With HSE06, we obtain for orthorhombic Tl2Ba21F48 (No. 65) a calculated band gap of 5.29 eV.